With HSE03, we obtain for Al2Fe3Sn (#123) (remark: doubtful) a c11 of 102.0 GPa, a c12 of 83.89 GPa, a c13 of 54.08 GPa, a c33 of 77.18 GPa and a c44 of -193.2 GPa.
Calculations on KLiPRb (#186) with DFT-PBEsol yield a c11 of 34.18 GPa, a c12 of 11.43 GPa, a c13 of 6.04 GPa, a c33 of 1.80 GPa and a c44 of 6.12 GPa.
With MACE-MPA-0 (machine-learned potential), we obtain for BiLu2N (#129) a c11 of 84.22 GPa, a c12 of 119.2 GPa, a c13 of 5.88 GPa, a c33 of 121.1 GPa and a c44 of 9.34 GPa.
With PET-OMat-S (machine-learned potential), we obtain for Er2In3La (#123) a c11 of 53.46 GPa, a c12 of 57.43 GPa, a c13 of 50.57 GPa, a c33 of 66.98 GPa and a c44 of 43.10 GPa.
Calculations on AgAl2Cu2 (#156) with EAM (force field) yield a c11 of 104.4 GPa, a c12 of 108.3 GPa, a c13 of 66.51 GPa, a c33 of 123.7 GPa and a c44 of 15.44 GPa.
With SOGGA11, we obtain for In2MgSr (#225) a c11 of 43.17 GPa, a c12 of 20.98 GPa and a c44 of -3.58 GPa.
With DFT (LDA), we obtain for xenon dibromide (#139) a c11 of 8.55 GPa, a c12 of 10.22 GPa, a c13 of -1.34 GPa, a c33 of 68.28 GPa and a c44 of 1.72 GPa.
With MACE-MPA-0 (machine-learned potential), we obtain for Cu4HgO5 (#87) a c11 of 107.4 GPa, a c12 of 109.8 GPa, a c13 of 124.4 GPa, a c33 of 200.2 GPa and a c44 of 34.40 GPa.
With DFT-HSE06, we obtain for As2CaSn (#122) (remark: doubtful: the cell is unstable against strain in DFT) a c11 of 93.77 GPa, a c12 of 39.03 GPa, a c13 of 33.87 GPa, a c33 of 24.28 GPa and a c44 of 18.38 GPa.
With MACE-MPA-0 (machine-learned potential), we obtain for Ag2GeMoN4 (#82) a c11 of 93.25 GPa, a c12 of 62.02 GPa, a c13 of 63.61 GPa, a c33 of 97.68 GPa and a c44 of -33.36 GPa.
Calculations on KAs4O6Cl (P6/mmm) with DFT-PBEsol yield a c11 of 143.5 GPa, a c12 of 57.83 GPa, a c13 of 7.58 GPa, a c33 of 34.58 GPa and a c44 of -2.35 GPa.
With PET-OMAD-S (machine-learned potential), we obtain for Ca4In (I4/m) a c11 of -19.09 GPa, a c12 of 41.34 GPa, a c13 of 12.14 GPa, a c33 of 34.51 GPa and a c44 of 15.21 GPa.